Compound & Symmetry & Functional & Remark & Alloy formation enthalpy from the R3m parent compounds Al₂AsSb and Al₂PSb [meV per atom] \\
\hline
Al₆As₂PSb₃ & Cm & r2SCAN+rVV10 & doubtful: it includes the strain energy of another functional's geometry & -0.512 \\
Al₄AsPSb₂ & Pm & DFT-PBE & doubtful: it includes the strain energy of another functional's geometry & 1.516 \\